Simulation summary

## RbZnScF6 (No. 131), spin-unpolarized
r2SCAN meta-GGA results
E_form: -3.43 eV atom⁻¹